According to HSE06, Cd12Zn3InNTe15 (space group R3m) has a theoretical smallest direct band-gap energy E_g,dir of 1.16 eV, a density ρ of 5.74 g cm⁻³ and a decomposition energy ΔE_d (compound minus competing phases) of 62 meV atom⁻¹. According to r2SCANh, CrCaBa₂O₆ (space group Fm3̄m) has a theoretical smallest direct band-gap energy E_g,dir of 1.51 eV, a density ρ of 5.61 g cm⁻³ and a decomposition energy ΔE_d (compound minus competing phases) of 129 meV atom⁻¹. At the HSE06 level, BiSiAsO₅ (space group Cc) shows a theoretical smallest direct band-gap energy E_g,dir of 4.31 eV and a theoretical band gap with SOC of 3.70 eV. According to HSE06, magnesium monosulfide (MgS) (space group P6₃/mmc) has a theoretical smallest direct band-gap energy E_g,dir of 4.76 eV, a density ρ of 2.66 g cm⁻³ and a decomposition energy ΔE_d (compound minus competing phases) of 14 meV atom⁻¹. In experiments on MgS (NaCl type, Fm-3m), the density is 2.66 g/cm³. At the r2SCAN+U+rVV10 level, NiCr2O7 (space group Cmcm) shows a theoretical smallest direct band-gap energy E_g,dir of 2.20 eV. According to HSE06, GaScCaO₄ (space group Pnma) has a theoretical smallest direct band-gap energy E_g,dir of 5.27 eV. At the HSE06 level, In₂SbS₂ (space group P3̄m1) shows a theoretical smallest direct band-gap energy E_g,dir of 0.13 eV and a theoretical band gap with SOC of 0.00 eV. At the HSE06+D3 level, BeS (space group R3m) shows a theoretical smallest direct band-gap energy E_g,dir of 5.92 eV, a density ρ of 2.47 g cm⁻³ and a decomposition energy ΔE_d (compound minus competing phases) of 6 meV atom⁻¹. As measured, BeS (cubic, F-43m) has a density of 2.37 g/cm³ (theoretical density). According to HSE06, In₃Si₄S₃ (space group P3̄m1) has a theoretical smallest direct band-gap energy E_g,dir of 1.65 eV and a theoretical band gap with SOC of 1.53 eV. At the HSE06 level, Zn₇GeS₁₂H₁₂Cl₄ (space group C2) shows a theoretical smallest direct band-gap energy E_g,dir of 4.41 eV and a theoretical band gap with SOC of 4.39 eV. According to HSE06, MgLaBaAsO₆ (space group F4̄3m) has a theoretical smallest direct band-gap energy E_g,dir of 4.67 eV and a theoretical band gap with SOC of 4.66 eV. At the HSE06 level, HfSrN₂ (space group P6₃/mmc) shows a theoretical smallest direct band-gap energy E_g,dir of 2.03 eV and a theoretical band gap with SOC of 1.44 eV. At the HSE06 level, pyrochlore gadolinium digermanate shows a theoretical smallest direct band-gap energy E_g,dir of 5.07 eV, a theoretical band gap with SOC of 4.74 eV, a density ρ of 7.61 g cm⁻³ and a decomposition energy ΔE_d (compound minus competing phases) of 35 meV atom⁻¹. As measured, Gd2Ge2O7 (phase not stated) has a density of 6.7 g/cm³. At the HSE06 level, In2AsP (space group I-42d) shows a theoretical smallest direct band-gap energy E_g,dir of 0.91 eV. At the HSE06 level, Sr₄Li₄Sb₃As (space group Pm) shows a theoretical smallest direct band-gap energy E_g,dir of 1.33 eV and a theoretical band gap with SOC of 1.17 eV. According to HSE06+D3, SnHfS₃ (space group R3̄) has a theoretical smallest direct band-gap energy E_g,dir of 1.68 eV, a theoretical band gap with SOC of 0.94 eV, a density ρ of 5.58 g cm⁻³ and a decomposition energy ΔE_d (compound minus competing phases) of 106 meV atom⁻¹. Experiment gives SnHfS3 (orthorhombic, Pnma) a density of 5.578 g/cm³ (calculated from X-ray cell).